Calculated properties

| Compound | Method | Remark | Reaction energy with each species adsorbed separately [eV] |
|---|---|---|---|
| the reaction MoCpN* → Mo(Cp)* + N* on Mo(110) | rev-vdW-DF2 | this method puts whole depositions too far uphill | 0.36 |